HISS gives YCu2Si2 (space group I4/mmm, No. 139) a theoretical bandgap energy of 0.0 eV.